Calculated properties

triclinic C6H3I2NSe3 (P-1), uniaxial strain ε = +3% along [010] by HSE06+D3 -> calculated lowest direct bandgap 1.061 eV, strain energy per atom -0.016 meV atom⁻¹, tension-positive uniaxial stress 0.173 GPa
rhombohedral AuLaSTe (R-3m) by HSE06+D3(BJ) (remark: doubtful) -> calculated lowest direct bandgap 0.303 eV
BaSrZr2O6 (Amm2) by HSE06@PBE -> calculated lowest direct bandgap 5.466 eV
monoclinic Sn2ZnO5 (C2/c) by rSCAN -> calculated lowest direct bandgap 1.660 eV